Within r²SCAN+U, NiMnO(PO4) (C2/c) is found to have a theoretical density of 4.27 g/cm³ and an energy relative to competing phases of 7 meV/atom.

Within r²SCAN+rVV10, PbYCl5 (lead yttrium chloride) (Cc) is found to have a theoretical density of 4.52 g/cm³, an energy relative to competing phases of 16 meV/atom and a cohesive energy per atom of 4.15 eV/atom.

the Sm-Cu-Bi compound Sm5CuBi3 (P6_3/mcm) was studied in r2SCAN, where its theoretical density equals 9.44 g/cm³, its energy relative to competing phases equals 30 meV/atom and its density of states at the Fermi level equals 0.89 per eV per atom.

NaYTc2O6 (Pmc21) was studied in r2SCAN, where its theoretical density equals 5.86 g/cm³, its energy relative to competing phases equals -8 meV/atom and its cohesive energy per atom equals 5.79 eV/atom.

AuCu3-type YTl3 (Pm-3m) was studied in r2SCAN, where its theoretical density equals 11.01 g/cm³, its energy relative to competing phases equals -24 meV/atom, its cohesive energy per atom equals 2.89 eV/atom and its density of states at the Fermi level equals 0.49 per eV per atom.

Within r2SCAN, TaVCN (R3m) is found to have a theoretical density of 10.72 g/cm³, an energy relative to competing phases of 138 meV/atom, a cohesive energy per atom of 7.14 eV/atom and a density of states at the Fermi level of 0.43 per eV per atom.

Within r2SCAN, YThCo4B4 (yttrium thorium cobalt boride) (P4/mmm) is found to have a theoretical density of 8.18 g/cm³, an energy relative to competing phases of 0 meV/atom, a cohesive energy per atom of 5.88 eV/atom and a density of states at the Fermi level of 0.29 per eV per atom.

Li2CrMoF8 (lithium chromium molybdenum fluoride) (Cmmm) was studied in PBE, where its theoretical density equals 3.63 g/cm³, its energy relative to competing phases equals 47 meV/atom and its cohesive energy per atom equals 4.51 eV/atom.

Within r2SCAN, the Pd-Cu-Bi compound Pd5CuBi4 (Pmm2) (spin polarisation off) is found to have a theoretical density of 11.85 g/cm³, a cohesive energy per atom of 3.53 eV/atom and a density of states at the Fermi level of 0.421 per eV per atom.

Within PBE, TaV2B6 (tantalum vanadium boride) (P6/mmm) is found to have a theoretical density of 7.72 g/cm³, a cohesive energy per atom of 6.98 eV/atom and a density of states at the Fermi level of 0.38 per eV per atom.

CsAgO (cesium silver oxide) (I4/mmm) was studied in PBE, where its theoretical density equals 4.99 g/cm³ and its cohesive energy per atom equals 2.90 eV/atom. In experiments on CsAgO (KAgO type, I-4), the density is 5.26 g/cm³ (X-ray density).

Within r²SCAN+rVV10, TlAlI4 (I-4) is found to have a theoretical density of 4.99 g/cm³, an energy relative to competing phases of 36 meV/atom and a cohesive energy per atom of 2.73 eV/atom.

KNaO (potassium sodium oxide) (P4/nmm) was studied in r²SCAN+rVV10, where its theoretical density equals 2.72 g/cm³, its energy relative to competing phases equals -5 meV/atom and its cohesive energy per atom equals 2.94 eV/atom.

BiMnO3 (R-3) was studied in r²SCAN+U, where its theoretical density equals 8.36 g/cm³. In the lab, BiMnO3 (perovskite) shows a density of 8.43 g/cm³ (from unit-cell volume).

Within r2SCAN, MnRhIr2Si2 (manganese rhodium iridium silicide) (Pmn2_1) is found to have a theoretical density of 11.93 g/cm³, a cohesive energy per atom of 6.07 eV/atom and a density of states at the Fermi level of 0.343 per eV per atom.

Li2CdGeSe4 (Pmn2_1) was studied in r2SCAN, where its theoretical density equals 4.32 g/cm³, its energy relative to competing phases equals -22 meV/atom and its cohesive energy per atom equals 3.17 eV/atom. In the lab, Li2CdGeSe4 (orthorhombic) shows a density of 4.357 g/cm³ (calculated from X-ray cell).